DFT results

Task: estimate the PBEsol result for RuRhAl2 intermetallic (No. 225).
Answer: density of states within about 0.2 eV of the Fermi level 0.300 states/eV per atom, mean Fermi velocity 7.855 10⁵ m/s, Drude plasma energy (mean over directions) 6.301 eV and resistivity times mean free path, ρλ (mean over directions) 10.85 10⁻¹⁶ Ω m²

Task: estimate the PBEsol result for the yttrium palladium phosphide YPdP (No. 194) (+2% biaxial strain in the (0001) plane) (remark: doubtful: the average over energy may be far from the value at the Fermi level itself, and can even change the other way).
Answer: density of states within about 0.2 eV of the Fermi level 0.356 states/eV per atom

Q: What does PBEsol give for IrPt intermetallic (No. 166) (on the lattice of IrRh)?
A: The density of states within about 0.2 eV of the Fermi level is 1.240 states/eV per atom, the mean Fermi velocity is 5.170 10⁵ m/s, the Drude plasma energy (mean over directions) is 8.917 eV, the Drude plasma energy (in the basal plane) is 8.732 eV, the Drude plasma energy (along c) is 9.276 eV and the resistivity times mean free path, ρλ (mean over directions) is 4.040 10⁻¹⁶ Ω m².

Q: What does LDA give for the calcium platinum lead oxide CaPtPb2O6 (No. 65) (remark: doubtful)?
A: The density of states within about 0.2 eV of the Fermi level is 0.288 states/eV per atom.

Q: What does HSE06 give for the lutetium gold fluoride LuAuF6 (No. 148) (on the lattice of YAuF6) (remark: doubtful)?
A: The density of states within about 0.2 eV of the Fermi level is 0.753 states/eV per atom.

Q: What does optB88-vdW give for AgGeSb (F-43m) (on the lattice of AgSnSb)?
A: The density of states within about 0.2 eV of the Fermi level is 0.338 states/eV per atom and the mean Fermi velocity is 5.577 10⁵ m/s.

Task: estimate the PBEsol result for the tungsten germanide WGe2 (No. 139) (+2% biaxial strain in the (001) plane, other dimensions held).
Answer: density of states within about 0.2 eV of the Fermi level 0.285 states/eV per atom, mean Fermi velocity 4.291 10⁵ m/s, energy relative to the unstrained cell 16.74 meV/atom and mean in-plane stress, positive in tension 8.548 GPa

Task: estimate the PBEsol result for Ag2SnSTe2 (P3m1).
Answer: density of states within about 0.2 eV of the Fermi level 0.605 states/eV per atom, shear modulus (Hill average) 20.17 GPa, Young's modulus (Hill average) 55.25 GPa, elastic constant C11 94.80 GPa, elastic constant C12 56.49 GPa and elastic constant C13 60.97 GPa

Task: estimate the r2SCAN result for In2SnGeSe4 (P2/m).
Answer: density of states within about 0.2 eV of the Fermi level 0.406 states/eV per atom, shear modulus (Hill average) 22.39 GPa, Young's modulus (Hill average) 59.40 GPa, Poisson's ratio (Hill average) 0.327, longitudinal speed of sound in a polycrystal 3.768 km/s and transverse speed of sound in a polycrystal 1.911 km/s

Q: What does optB88-vdW give for the zirconium mercury nitride Zr2HgN (No. 63) (on the lattice of Zr2ZnN)?
A: The density of states within about 0.2 eV of the Fermi level is 0.476 states/eV per atom.

Task: estimate the PBEsol result for BaCaAuAg intermetallic (No. 38).
Answer: density of states within about 0.2 eV of the Fermi level 0.630 states/eV per atom, mean Fermi velocity 4.630 10⁵ m/s, shear modulus (Hill average) 15.47 GPa, Young's modulus (Hill average) 40.55 GPa, Drude plasma energy (mean over directions) 3.894 eV and resistivity times mean free path, ρλ (mean over directions) 17.74 10⁻¹⁶ Ω m²

Task: estimate the LDA result for B20 NiSi (P213) (-2.4% uniaxial strain along [111]).
Answer: density of states within about 0.2 eV of the Fermi level 0.326 states/eV per atom, energy relative to the unstrained cell 4.217 meV/atom and uniaxial stress, positive in tension -4.761 GPa

Q: What does MN15-L give for infinite-layer LaNiO2?
A: The density of states within about 0.2 eV of the Fermi level is 0.161 states/eV per atom, the mean Fermi velocity is 4.956 10⁵ m/s, the spin polarisation near the Fermi level is -35.95 % and the largest spin moment on one atom is 1.094 μB.

Task: estimate the vdW-DF-cx result for Mg3Pt2Cu (Cmmm).
Answer: density of states within about 0.2 eV of the Fermi level 0.346 states/eV per atom

Q: What does r2SCAN give for Hf4C2AsTe (P-6m2)?
A: The density of states within about 0.2 eV of the Fermi level is 0.282 states/eV per atom.

Task: estimate the LDA result for LaScNiCu (Amm2) (on the lattice of LaYNiCu).
Answer: density of states within about 0.2 eV of the Fermi level 0.921 states/eV per atom